Calculated properties

1. SnZr4Se5Te5 (P3m1, no. 156), Se-site S (S_{Se}) (site 5 of 5), 1 of 20 replaced: TASK density of states within about 0.4 eV of the Fermi level 0.118 states/eV per atom
2. InPd14Mg (P4/mmm, no. 123), neutral In-on-Pd antisite (In_{Pd}) (site 4 of 5), 32 atoms per supercell: r2SCAN density of states within about 0.4 eV of the Fermi level 1.009 states/eV per atom
3. Cu4PtTa (F-43m, no. 216), Cu-site Ni (Ni_{Cu}), 6.25% Ni substitution: r2SCAN+SOC (remark: doubtful: the average over energy may be far from the value at the Fermi level itself, and can even change the other way) density of states within about 0.4 eV of the Fermi level 0.449 states/eV per atom
4. SnGa5Fe10 (Immm, no. 71): PBEsol density of states within about 0.4 eV of the Fermi level 0.926 states/eV per atom, spin polarisation near the Fermi level -54.57 %, largest spin moment on one atom 2.144 μB